DFT results

Task: estimate the PBEsol on r2SCAN+rVV10 geometries result for a free-standing (-111) film of 6 cation layers cut from monoclinic (P21/c) HfO2 (with 2 H2O taken up on each face, doped with 2 Al for Hf and 1 O vacancy per 44 Å² cell, dopants in the outermost cation layer) (remark: not checked against measurements; includes a lasting rearrangement of the host).
Answer: solution energy (taking up corundum and giving off monoclinic HfO2) 0.422 eV per Al

Task: estimate the one-shot HSE06 on r2SCAN+rVV10 orbitals and geometries result for a freestanding (111)-oriented monoclinic ZrO$_{2}$ (P21/c) thin film with a thickness of 6 cation layers (no adsorbates, 1 Al substituting for Zr and 1 H_i per 49 Å² supercell, dopants in the outermost cation plane) (remark: not checked against measurements; includes a lasting rearrangement of the host).
Answer: solution energy (taking up corundum and H2O and giving off monoclinic ZrO2) 0.059 eV per Al

Q: What does r2SCAN+rVV10 give for a free-standing TiO$_{2}$(110) thin film (rutile, P42/mnm, 6 cation layers) (2×1 cell with bare faces: 1 Al substituted for Ti, 1 H_i, 38 Å² cell, dopant layer = outermost cation layer) (remark: not checked against measurements)?
A: The solution energy (taking up corundum and H2O and giving off rutile TiO2) is -0.223 eV per Al and the change on doping in the vacuum-level step (face near the dopants minus far face) is -0.87 eV.